First-principles data

clean silicon (001) 2×1 surface with one gallium atom in the nearest like top-layer site not bonded to the site, reaction PH3(g) → PH2* + H* (dissociative adsorption) at the two atoms of one dimer (bare Si and bare Si), 2.36 nm² slab cell | r²SCAN+rVV10 | length of the new P-Si bond in the product: 2.27 Å | length of the new H-Si bond in the product: 1.49 Å
otherwise H-passivated Si(110) surface, reaction PH3(g) → PH2* + H* (dissociative adsorption) at two top atoms that surface each other across a trough (bare Si and bare Si), 1.25 nm² slab cell | r²SCAN+rVV10 | length of the new P-Si bond in the product: 2.28 Å | length of the new H-Si bond in the product: 1.49 Å
clean 2×1 Ge(001) with all top-layer sites occupied by silicon, reaction PH3(g) → PH2* + H* (dissociative adsorption) at the two atoms of one dimer (bare Si and bare Si), 2.56 nm² slab cell | r²SCAN+rVV10 | length of the new P-Si bond in the product: 2.27 Å | length of the new H-Si bond in the product: 1.49 Å
otherwise H-covered (11-20) surface of 4H-SiC, reaction PH3(g) → PH2* + H* (dissociative adsorption; PH2 goes to the Si atom and H to the C atom) at two bonded surface atoms (bare Si and bare C), 1.07 nm² slab cell | r²SCAN+rVV10 | length of the new P-Si bond in the product: 2.28 Å | length of the new H-C bond in the product: 1.10 Å
clean Si0.75Ge0.25(001)-(2×1), reaction PH3(g) → PH2* + H* (dissociative adsorption) at the two atoms of one dimer (bare Si and bare Si), 2.41 nm² slab cell | r²SCAN+rVV10 (remark: one random arrangement of the alloy) | length of the new P-Si bond in the product: 2.27 Å | length of the new H-Si bond in the product: 1.49 Å